Simulation summary

- bare W(110), reaction Hf(NMe2)4 → C8H23HfN4* + H* (by C-H scission; Hf(NMe2)4 = tetrakis(dimethylamido)hafnium) at a full inhibitor layer of CF3COOH (bound by CF3COOH → C2OF3* + O* + ½ H2; 3.4 per nm²), 1.48 nm² cell, gas at 10 Pa: transition-state theory on r2SCAN+rVV10 (remark: not checked against measurements; a product has no bond to the surface, and might desorb; from a constrained structure, not a true saddle; with estimated vibrations) log10 of the backward rate constant (s⁻¹) at 250 °C 9.4